Computed values

formula; case; method; remark; thermochemical threshold energy at 0 K [eV]
the gas-phase dissociative electron attachment e⁻ + Sn(NH2) → Sn + NH2⁻; -; ωB97M-V//ωB97X-D3(BJ); "not checked against measurements; an atom's spin-orbit lowering may be too small"; 2.35
the gas-phase dissociative electron attachment e⁻ + IrO2Cl2 → IrOCl2 + O⁻; -; B2GP-PLYP-D3(BJ)//ωB97X-D3(BJ); "not checked against measurements; spin-contaminated"; 1.69
gas-phase ion-pair formation e⁻ + SiCpCl → SiCp⁺ + Cl⁻ + e⁻; -; PBE0-D3(BJ)//ωB97X-D3(BJ); not checked against measurements; 5.96
gas-phase dissociative ionization e⁻ + Hf(NH2)(NMe2)3 → Hf(NH2)(NMe2)2 + NMe2⁺ + 2 e⁻; -; ωB97M-V//ωB97X-D3(BJ); "not checked against measurements; a ground state's spin is unsure; the ion is taken intact, though it has a lower isomer"; 12.93
the gas-phase dissociative electron attachment e⁻ + GeCl2(NH2)2 → GeCl(NH2)2 + Cl⁻; -; B2GP-PLYP-D3(BJ)//ωB97X-D3(BJ); not checked against measurements; 0.58
the gas-phase dissociative ionization e⁻ + WOF4(OMe2) → WOF3(OMe2) + F⁺ + 2 e⁻; -; B2GP-PLYP-D3(BJ)//ωB97X-D3(BJ); not checked against measurements; 22.56
gas-phase DEA channel HfF3(OH) + e⁻ → HfF3⁻ + OH; -; CCSD(T)//ωB97X-D3(BJ); not checked against measurements; 4.49
the gas-phase dissociative electron attachment e⁻ + SbH2(OiPr) → SbH2 + OiPr⁻; -; r2SCAN-D4//ωB97X-D3(BJ); not checked against measurements; 0.89
the gas-phase dissociative ionization e⁻ + ZrF(NH2) → Zr(NH2) + F⁺ + 2 e⁻; -; PBE0-D3(BJ)//ωB97X-D3(BJ); "not checked against measurements; a ground state's spin is unsure"; 24.15
CO⁺ + Mo(C4H6) + 2e⁻ fragmentation channel of gas-phase Mo(C4H6)(CO) under electron impact; ligand: butadiene; CCSD(T)//ωB97X-D3(BJ); "not checked against measurements; some of this molecule's thresholds have a large triples correction; a ground state's spin is unsure"; 16.18
gas-phase dissociative ionization e⁻ + SiMe3(NHtBu) → SiMe3⁺ + NHtBu + 2 e⁻; -; r2SCAN-D4//ωB97X-D3(BJ); not checked against measurements; 10.31
WCl5⁻ + H dissociation channel of electron attachment to an isolated WHCl5 molecule; -; PBE0-D3(BJ)//ωB97X-D3(BJ); not checked against measurements; -1.99